First-principles data

- GaZn2PN4(100) surface (space group I-4), 11.1 Å film: hybrid DFT (HSE06) calculated energy gap 1.94 eV